DFT results

formula & system & theory & remark & result \\
\hline
missing aluminum atom near the interface of Al$_{0.5}$Ga$_{0.5}$N coherently grown on GaN(0001) & 6.0 Å from interface 2 into the Al$_{0.5}$Ga$_{0.5}$N facing the N-polar (000$\bar{1}$) face of GaN, bonded to 4 N & DFT (r2SCAN) & one site in one model; one charge is only metastable; the defect moves or rebonds away from this site; not converged with the cell's size; the same calculation in HSE06 missed its lab check & ε(+4/+3) − E$_{VBM}$, GaN -0.65 eV; ε(+3/0) − E$_{VBM}$, GaN -0.08 eV \\
V_N–H pair near the Si$_{3}$N$_{4}$/GaN heterointerface on the polar faces & 1.2 Å into amorphous Si$_{3}$N$_{4}$ from interface 1 (Ga face, (0001), of GaN) & DFT (r2SCAN) & one site in one model; a metastable level in HSE06; the passivant doesn't stay bonded at the defect; the same calculation in HSE06 missed its lab check & ε(+2/+1) − E$_{VBM}$, GaN 1.68 eV \\